Simulation summary

Al3 As4 In3 Sb2 (space group Cm, no. 8); PET-OMAD-S (machine-learned potential); V/N 27.5 Å³/atom
C10H6Ga2F4N4 (space group C2/m, no. 12), +3% uniaxial strain along [001], other dimensions held; r2SCAN+D3(BJ); mean NN distance 1.308 Å; shortest bond length from F to its first coordination sphere 1.760 Å; maximum first-shell bond length around fluorine 1.760 Å
Au2CuTiTe4 (space group I-42m); optB88-vdW (remark: doubtful: it includes the strain energy of another functional's geometry); heat of formation -0.14 eV atom⁻¹
N (space group Cmcm, no. 63); HSE06+D3; maximum first-shell bond length around nitrogen 1.102 Å
Ru1 V10 (space group C2/m, no. 12), -2% biaxial strain in the (001) plane; r2SCAN; maximum first-shell bond length around vanadium 2.670 Å; strain perpendicular to the (001) plane 2.947 %
MnCo2B4 (space group Immm); PBEsol; heat of formation -0.41 eV atom⁻¹
O1 Tl2, sheet; PBEsol; lowest zone-center optical phonon frequency (negative if imaginary) 43.65 cm⁻¹
Cs2 Rb1 S2 Se2 Ta1 (space group Fmm2, no. 42); r2SCAN; V/N 38.1 Å³/atom
Ge1 Ni2 Pd2 Si1 (space group P4/mmm, no. 123); PBEsol+DMFT; long-time d-shell moment in the paramagnet (maximum over sites) 0.048 μB; maximum equal-time d-shell moment 0.989 μB; quasiparticle mass renormalization 1.166
Cr1 Fe4 V5 (space group P4/mmm, no. 123); r2SCAN (remark: doubtful); single-crystal elastic constant C13 41.26 GPa; single-crystal elastic constant C33 252.3 GPa; single-crystal elastic constant C44 93.94 GPa; maximum local spin moment 2.571 μB; orbital moment m_orb of the most strongly magnetic element 0.043 μB; Poisson's ratio (Hill) 0.161
Na2BeGeP2 (space group P3m1), on the lattice of Na2BeGeAs2; AK13; median photon energy hν for optical transitions 5.047 eV
Ir1 V5 (space group Cmmm, no. 65); PBEsol; V/N 13.1 Å³/atom